Mn3Ru13 (space group Amm2) was studied in DFT (r2SCAN), where its mean atomic volume equals 14 A^3/atom. Zr3O3N2 (space group Cmcm) was studied in r2SCAN+rVV10, where its mean atomic volume equals 14 A^3/atom.